RPBE run on GB diffusion of Cl in the Σ5 (210)[001] symmetric tilt GB of fcc Cu (remark: the same calculation in r2SCAN missed its lab check) finished: migration barrier of the pair of substitutional Cl and a vacancy on Cu sites (along [001]) = 0.87 eV, migration barrier of the pair of substitutional Cl and a vacancy on Cu sites (along [1-20]) = 1.16 eV, migration barrier of the Cl interstitial or interstitialcy (along [001]) = 0.70 eV